When an isolated sheet of WSSe [P3m1] (2 layers) is calculated with DFT-PBE (remark: doubtful), the IP is 5.69 eV.

In experiments on MgO (Fm-3m), the ionisation energy is 6.7 eV (MIES). When a (0001) slab of h-BN-type MgO (8.5 Å film) is calculated with DFT-PBE, the IP is 5.55 eV.